Calculated properties

According to PBEsol, monoclinic BaHg2Si2Te7 (Pc, monoclinic) has a volume of 33.1 Å³ per atom.
According to PBE0@PBE, orthorhombic Sr2BiNbO6 (Pmm2, orthorhombic) (at the lattice parameters of Ba2BiNbO6) has a computed band gap of 3.53 eV.